{"compound": "Al3InC2O2", "space_group": "P3m1", "method": "GGA-PBEsol", "remark": "doubtful: the cell and its end members may not have kept one structure", "energy of mixing from In2CO and Al2CO in the P3m1 structure [meV/atom]": 107.3}